| Formula | Case | Method | Calculated Eg^dir [eV] |
|---|---|---|---|
| Sb₂SeTe₂ | 2D form, -0.8% biaxial strain in its plane | DFT (LDA) | 0.836 |
| arsenic(III) sulfide | 2D form, +2% uniaxial strain in its plane, at right angles to a shortest lattice vector, other dimensions held | HSE06@PBE | 3.264 |